Calculated properties

When the reaction Ir(MeCp)(chd)* → Ir(chd)* + (MeCp)* on Ir(111) precovered with 5.6 CO per nm² (1.61 nm² cell, chd: 1,3-cyclohexadiene) is calculated with RPBE//rev-vdW-DF2 (remark: any barrier to entering the layer is left out; DFT didn't follow the whole path), the TS energy vs. gas-phase reactant is 2.40 eV. When MoOCl3(ads) → MoOCl2(ads) + Cl(ads) on Mo(110) at a C2H5 precoverage of 3.6 nm⁻² (1.12 nm² cell) is calculated with r2SCAN+rVV10//rev-vdW-DF2 (remark: the same calculation in rev-vdW-DF2 missed its lab check on clean surfaces' barriers; the layer rearranges into a higher form than its reference, and a lower one may exist; further bonds break past the saddle), the TS energy vs. gas-phase reactant is -4.57 eV and the TS energy shift, covered minus clean surface, gas-referenced is 1.00 eV. We ran r2SCAN+rVV10//rev-vdW-DF2 on the reaction NbH3Cp2* → NbH2Cp2* + H* on Si-terminated NbSi2(10-12) precovered with 4.9 I per nm² (2.05 nm² cell) (remark: the same calculation in rev-vdW-DF2 missed its lab check on clean surfaces' barriers; the surface itself rearranges; any barrier to entering the layer is left out) and found that its TS energy vs. gas-phase reactant is -0.40 eV. We ran optB88-vdW//rev-vdW-DF2 on the elementary step CH3OH* ⟶ CH2OH* + H* on a Ru(0001) surface precovered with 4-isopropyltoluene at 0.6 nm⁻² (1.59 nm² cell, cymene: p-cymene) (remark: the same calculation in rev-vdW-DF2 missed its lab check on clean surfaces' barriers; any barrier to entering the layer is left out) and found that its TS energy vs. gas-phase reactant is 0.06 eV. We ran optB88-vdW//rev-vdW-DF2 on HCHO* → CH2* + O* on Rh(111) at a MeCp precoverage of 1.9 nm⁻² (1.57 nm² cell) (remark: the same calculation in rev-vdW-DF2 missed its lab check on clean surfaces' barriers; any barrier to entering the layer is left out) and found that its TS energy vs. gas-phase reactant is -0.08 eV.